First-principles data

Crystal, System, Functional, Remark, Result
the reaction Hf(NH2)Cl3* + H* → Hf(NH2)Cl2* + HCl* on Hf/N-terminated HfN(100), -, rev-vdW-DF2, "this method missed its lab check; the program warned about an electronic state; freeing the products takes more than this barrier; a much lower path may exist; probably too high; only an estimate, as no saddle converged; a reactant or product has no intact minimum", reaction barrier referenced to the separately adsorbed reactants 3.04 eV
bare Cu(111), "reaction EtOH → OEt* + H* (by O-H scission; EtOH = ethanol), 0.88 nm² cell", optB88-vdW//r2SCAN+rVV10, r2SCAN+rVV10 missed its lab check on barriers, activation barrier relative to the adsorbed state 1.22 eV; saddle-point energy relative to the isolated reactants 0.69 eV
Si_Co substitution at the Σ11 (113)[1-10] STGB in CaF2-type CoSi2, with 1.07 solute atoms per square nanometre, r2SCAN meta-GGA, the solute's site lies off the boundary plane, "shortest Si-Co contact 2.22 Å; min. Si-Si interatomic distance, d_min 2.31 Å; expansion normal to the boundary relative to the clean boundary 0.07 Å"
single Br dopant replacing a host atom 4.6 Å under the Pt(111) surface, -, r2SCAN+rVV10 on rescaled rev-vdW-DF2 geometries, the same calculation in rev-vdW-DF2 missed its lab check on pure metals, "Br-for-Pt substitutional energy with μ(Br) = E(HBr, gas) − ½E(H2, gas) and μ(Pt) = E(solid Pt) per atom 3.26 eV"